First-principles data

YMg2 (I4/mmm) was studied in DFT-r2SCAN, where its current spin polarization P (majority minus minority) equals 0.00 %, its minimum plasma energy ħω_p over all directions equals 4.48 eV, its max. eigenvalue of the ω_p tensor equals 5.02 eV, its ρ_0λ equals 12.9 10⁻¹⁶ Ω m², its best-axis ρλ product equals 12.5 10⁻¹⁶ Ω m² and its ρλ figure of merit along the least favorable axis equals 13.6 10⁻¹⁶ Ω m².